DFT results

Compound, System, Functional, Remark, Areal density of contacts from the film's N to the electrode's V [per nm²], Shortest length of contacts from the film's N to the electrode's V [Å], Mean length of contacts from the film's N to the electrode's V [Å], Areal density of contacts from the film's Al to the electrode's V [per nm²], Shortest length of contacts from the film's Al to the electrode's V [Å], Mean length of contacts from the film's Al to the electrode's V [Å]
short-circuited VN(111)/Al0.86Sc0.14N(0001)/VN(111) capacitor with a wurtzite film and N-terminated electrodes, "8 cation planes thick, ordered alloy with zigzag chains of the rarer cation, rock-salt VN strained to fit the film, abrupt single-domain model, at the interface that the polarization points away from", r²SCAN+rVV10, not checked against measurements; an electrode reconstructed, 9.9, 1.88, 2.11, 9.9, 2.62, 2.82